Calculated properties

- KBiSeTe (space group R3m): GGA-PBEsol (remark: doubtful) hole effective mass (harmonic mean over directions) 1.576 m₀
- ordered Mg0.8Hg0.2Te (space group R-3m, #166): r2SCAN meta-GGA lattice parameter along the a axis 4.225 Å, cell length c 52.12 Å, theoretical density 5.786 g cm⁻³, average distance from each atom to its closest neighbor 2.986 Å, shortest center-to-vertex distance in the Hg coordination polyhedron 3.059 Å, longest Hg–neighbour distance in the first coordination sphere 3.059 Å
- Mg2RuFeO6 (space group R3, #146), R3 order with 23% unlike pairs: GGA-PBEsol (remark: doubtful) volume 10.2 Å^3/atom
- Nb2Co3Al (space group P4/mmm, #123), +1.5% biaxial strain in the (110) plane: MACE-MPA-0 (machine-learned potential) volume 13.6 Å^3/atom